DFT results

r²SCAN predicts that the ScNi/6H-SiC(0001) metal-semiconductor junction has an interface energy per unit area of 1.07 J/m².

r²SCAN gives the Ti3Ir/c-BN(001) metal-semiconductor junction an interface energy per unit area of 2.14 J/m².

r²SCAN predicts that the ScSi/Si(110) metal-semiconductor junction, with segregated Y has an interface energy per unit area of 0.25 J/m².

r²SCAN predicts that the YRh2/AlSb(001) metal-semiconductor junction has an interface energy per unit area of 0.25 J/m².

r²SCAN gives the ZrC/β-Ga2O3(-201) metal-semiconductor junction an interface energy per unit area of -2.33 J/m².

r²SCAN gives Al on BAs(001) an interface energy per unit area of 0.88 J/m².

r²SCAN predicts that the PdCu3/diamond(001) metal-semiconductor junction has an interface energy per unit area of 4.37 J/m².

r²SCAN predicts that the CaGe/Ge(110) metal-semiconductor junction has an interface energy per unit area of 0.50 J/m².

r²SCAN gives the TiCr2/SiGe(001) metal-semiconductor junction an interface energy per unit area of 0.09 J/m².

r²SCAN gives the NbIr3/Ge(110) metal-semiconductor junction an interface energy per unit area of 0.93 J/m².

r²SCAN gives Ag on ZnSe(110) an interface energy per unit area of 0.81 J/m².

r²SCAN predicts that Cr on ZnO(0001) has an interface energy per unit area of 0.03 J/m².